[r2SCAN] (10-10)-oriented hexagonal LaNi2Ga surface (P6_3/mmc), 10.8 Å film: surface energy = 1.67 J/m2
[r2SCAN] (1 1 1)-oriented cubic Fr2PdBr6 surface (Fm-3m), 18.6 Å film: calculated band gap = 1.07 eV
[r²SCAN0] CdAl4AsP3S (Pm): calculated band gap = 3.15 eV
[HSE12] hexagonal BaPd6Sb4 (P-6m2), neutral antisite Sb on the Pd sublattice (Sb_Pd) (11-fold site), 33-atom cell: density of states within about 0.4 eV of the Fermi level = 0.311 states/eV per atom
[r2SCAN] Y2AgGe2 (P4/mbm): lattice constant a = 7.125 Å, lattice constant c = 4.272 Å
[BEEF-vdW] tetragonal W4Ir5Zn (P4/mmm): density of states within about 0.2 eV of the Fermi level = 0.433 states/eV per atom
[r2SCAN] hexagonal SrZnOTe (P6_3mc), neutral vacant Sr site (Vac_Sr), 32-atom cell: mean outward shift of the defect site's first shell of neighbours = 0.349 Å, largest shift of a host atom = 0.349 Å
[PBEsol+D3(BJ)-ATM+SOC] InAl2NAs2, film with its surfaces parallel to the (11-20) planes, about 8 Å thick (on the ordered crystal's own axes), with Sb for the outermost As: ionization potential = 5.11 eV